First-principles data

Crystal & Symmetry & Case & Functional & Result \\
\hline
ZrTaIr2 & P4/mmm & Co substituting for Ir, 1 in 16 & r2SCAN & lattice constant a 2.990 Å; lattice constant c 7.485 Å; mean distance from the doped site to its 12 nearest neighbours 2.876 Å; change in volume per atom -0.468 % \\
Na$_{5}$Co$_{2}$S$_{4}$Br & Imm2 & - & r2SCAN & lattice constant a 9.078 Å; lattice constant b 9.080 Å; lattice constant c 6.223 Å \\